First-principles data

r2SCAN+U gives Zn2Ti2O5 (Cm, no. 8) a mass per unit volume of 4.86 g/cc, an energy relative to competing phases of 107 meV atom⁻¹ and a density of states at the Fermi level of 0.10 per eV per atom. r2SCAN+rVV10 predicts that Tl2Se3 (thallium(III) selenide) (R-3m, no. 166) has a mass per unit volume of 8.30 g/cc, an energy relative to competing phases of 116 meV atom⁻¹, an atomisation energy per atom of 2.74 eV per atom and a density of states at the Fermi level of 0.21 per eV per atom. r2SCAN+rVV10 predicts that LaRuF7 (P21/c, no. 14) has a mass per unit volume of 5.00 g/cc, an energy relative to competing phases of 3 meV atom⁻¹ and an atomisation energy per atom of 5.01 eV per atom. r2SCAN+U gives YCoMnO5 (Pbam, no. 55) a mass per unit volume of 5.47 g/cc and an energy relative to competing phases of 77 meV atom⁻¹. r2SCAN+U gives La3Mg4Sb5O21 (P1) a mass per unit volume of 5.80 g/cc and an energy relative to competing phases of 34 meV atom⁻¹. r2SCAN+rVV10 gives Ni2S3 (nickel(III) sulfide) (Pmn21, no. 31) a mass per unit volume of 4.76 g/cc and an atomisation energy per atom of 4.24 eV per atom. r2SCAN gives La2NbO4 (P4/mmm, no. 123) a mass per unit volume of 6.56 g/cc, an energy relative to competing phases of 141 meV atom⁻¹, an atomisation energy per atom of 6.83 eV per atom and a density of states at the Fermi level of 0.23 per eV per atom. r2SCAN gives Ba3Hf2O7 (I4/mmm, no. 139) a mass per unit volume of 7.70 g/cc, an energy relative to competing phases of -1 meV atom⁻¹ and an atomisation energy per atom of 6.75 eV per atom. r2SCAN+rVV10 gives AuGaZrO4 (C2/c) a mass per unit volume of 7.90 g/cc, an energy relative to competing phases of 100 meV atom⁻¹ and an atomisation energy per atom of 5.78 eV per atom. r2SCAN+U gives ZnWO3 (Fddd, no. 70) a mass per unit volume of 8.43 g/cc. r2SCAN+rVV10 predicts that Sc2Sn2O5 (P21/c) has a mass per unit volume of 5.07 g/cc, an energy relative to competing phases of 75 meV atom⁻¹ and an atomisation energy per atom of 6.04 eV per atom. r2SCAN+rVV10 predicts that CrMnAsF (Pmmn, no. 59) has a mass per unit volume of 5.81 g/cc, an energy relative to competing phases of 201 meV atom⁻¹, an atomisation energy per atom of 3.90 eV per atom and a density of states at the Fermi level of 0.29 per eV per atom. r2SCAN predicts that SrNi2C2 (Pbam) has a mass per unit volume of 4.96 g/cc, an energy relative to competing phases of 108 meV atom⁻¹, an atomisation energy per atom of 5.31 eV per atom and a density of states at the Fermi level of 0.22 per eV per atom. r2SCAN+rVV10 predicts that ZnCr2ZrSe6 (P-3m1, no. 164) has a mass per unit volume of 5.67 g/cc, an energy relative to competing phases of 112 meV atom⁻¹ and an atomisation energy per atom of 4.10 eV per atom. r2SCAN+rVV10 gives Mg2O(CN2) (C2/m) a mass per unit volume of 2.87 g/cc, an energy relative to competing phases of 90 meV atom⁻¹ and an atomisation energy per atom of 5.41 eV per atom. r2SCAN+rVV10 predicts that Ge5Se4S (R-3m) has a mass per unit volume of 5.53 g/cc, an energy relative to competing phases of 89 meV atom⁻¹, an atomisation energy per atom of 3.58 eV per atom and a density of states at the Fermi level of 0.00 per eV per atom.